First-principles data

D022 TiAl3, -0.75% equibiaxial strain in (001) | EAM (force field) (remark: doubtful: it relaxed to a cell whose proportions differ from the given one's by over 8%) | energy difference ΔE with respect to the unstrained lattice: 0.949 meV per atom | mean in-plane stress (negative in compression): -1.237 GPa
wurtzite BP [P63mc], +0.8% equibiaxial strain in (11-20) | MACE-MPA-0+D3(BJ) (machine-learned potential) | energy difference ΔE with respect to the unstrained lattice: 1.586 meV per atom | mean in-plane stress (negative in compression): 2.738 GPa
rock-salt TiC, +1.6% equibiaxial strain in (001) | GFN1-xTB (tight binding) | energy difference ΔE with respect to the unstrained lattice: 7.544 meV per atom | mean in-plane stress (negative in compression): 7.373 GPa
cubic ZnTe, -1.5% equibiaxial strain in (110) | MACE-MPA-0 (machine-learned potential) | energy difference ΔE with respect to the unstrained lattice: 3.634 meV per atom | mean in-plane stress (negative in compression): -1.306 GPa